substitutional aluminum (Al_Ga) near the interface in an amorphous Al2O3-on-InGaZnO4 stack, both layers amorphous (layer: amorphous InGaZnO4, distance from interface 2: 0.3 Å, bonded atoms: 5 O) was studied in r2SCAN (remark: one site in one model; a metastable level in HSE06; the glass itself may hold the carrier; involves a charge at which the stack's own anions bond to each other; not converged with the cell's size; the same calculation in HSE06 missed its lab check), where its E_t − E_v (+2/+1), a-InGaZnO4 equals 0.40 eV.